Computed values

| formula | symmetry | system | functional | result |
|---|---|---|---|---|
| Sc2Co3Si5 | Ibam | (021)-oriented surface | r2SCAN | surface energy σ 1.78 J m⁻² |
| AgMgInSe3 | Cm | (010)-oriented surface | r2SCAN+rVV10 | ionization potential (IP) 5.75 eV |
| Th2CuC2 | I4/mmm | - | r2SCAN | density 10.21 g cm⁻³; E_compound − E_competing phases -29 meV per atom; cohesive energy 6.58 eV per atom; electronic density of states at the Fermi level N(EF) 0.46 per eV per atom |
| TaCo5 | Cmmm | - | r2SCAN+rVV10 | a-axis plasma frequency 4.14 eV; ωp (E ∥ b) 2.84 eV; plasma frequency along the c axis 4.67 eV; largest principal value of the plasma frequency tensor 4.67 eV |
| Pb2PtO6 | Pnnm | - | r2SCAN | phononic thermal conductivity κph parallel to the crystallographic a axis at 300 K from the BTE at the r2SCAN level 5.69 W/m·K; κL along b at 300 K (r2SCAN, phonon BTE) 14.94 W/m·K; κL,c(300 K) from DFT (r2SCAN) + phonon BTE 8.63 W/m·K; mean free path above which phonons carry half of the heat at 300 K (Boltzmann transport, r²SCAN) 109.5 nm; average LTC at 300 K excluding isotope scattering, from r2SCAN Boltzmann transport calculations 9.78 W/m·K; four-phonon scattering fraction for heat-carrying modes at 300 K from the Boltzmann transport equation with r2SCAN 10.2 % |
| Ir7Zn5B3 | Pmma | - | r2SCAN | mean atomic volume 12.4 Å³ per atom |
| Li2SiS3 | Cmc2_1 | - | r2SCAN's bands fitted to HSE06's (with spin-orbit coupling) | Eg used (HSE06+SOC) 4.15 eV |
| InSnO2 | R-3m | - | r2SCAN | E_f -1.40 eV per atom |
| CaNb2O6 | P2_1/c | (012)-oriented surface | r2SCAN | ionization potential (IP) 6.42 eV |
| SrBe3O4 | P-62c | - | r2SCANh | magnetization M 0.00 Bohr magnetons per atom |
| Er5Al | C2/m | - | r2SCAN+rVV10 | shear modulus μ 32 GPa; Young's modulus E 78 GPa |
| PKU-5 (Al4B6O15) | - | - | r2SCAN+rVV10 | density 2.83 g cm⁻³; E_compound − E_competing phases 11 meV per atom; cohesive energy 6.71 eV per atom |
| Ni2ZnAl | Fm-3m | - | r2SCAN | E_f -0.46 eV per atom |
| Mn(IO3)2 | P2_1 | - | Boltzmann equation in r2SCAN+U | off-diagonal share of the phonon thermal conductivity at 300 K in an r2SCAN+U BTE calculation 13.91 %; mean relative phonon linewidth at 300 K (r2SCAN+U) 2.7 % |
| La3Ga5SnO14 | P321 | - | Boltzmann equation in r2SCAN | coherence fraction κC/(κP + κC) at 300 K from r2SCAN BTE calculations 50.00 %; ratio of maximum to minimum directional lattice thermal conductivity at 300 K from the Boltzmann transport equation with the r2SCAN functional 1.48; κ_lat along the lowest-conductivity axis (T = 300 K, BTE, r²SCAN) 1.07 W/m·K; mean phonon Γ/ω (r2SCAN, 300 K) 5.2 %; direction-averaged lattice contribution to the thermal conductivity at 300 K from Boltzmann transport theory at the r2SCAN level 1.24 W/m·K |
| NaPrPb | Pnma | - | r2SCAN | shear modulus μ 23 GPa; Young's modulus E 58 GPa |